First-principles data

RuCoPdSi6 in #44 by PBE => V/N 14.5 Å^3/atom
ordered Mg0.5Zn0.5O in #31, -1.5% uniaxial deformation along [001] by PBE+D3(BJ) => V/N 12.1 Å^3/atom